First-principles data

compound & case & method & E_f [eV] \\
\hline
zircon-type BNbO4 & neutral O-site vacancy (V_{O}), 36-atom supercell, referenced to the pure elements & MACE-MPA-0 (machine-learned potential) & 4.8 \\